Calculated properties

compound, system, method, remark, log10 of the rate constant of the forward reaction in s⁻¹ at 200 °C, log10 of the rate constant of the forward reaction in s⁻¹ at 300 °C, log10 of the rate constant of the forward reaction in s⁻¹ at 400 °C
dissociation of adsorbed RhF6 into adsorbed RhF5 and F on CH3-precovered Rh(111) (6.0 CH3 per nm²), supercell area of 1.01 nm², harmonic transition-state theory on RPBE//rev-vdW-DF2, "the search may have missed a lower arrangement of the layer; may be too fast, as any rise to the separated fragments isn't counted", 2.8, 4.5, 5.7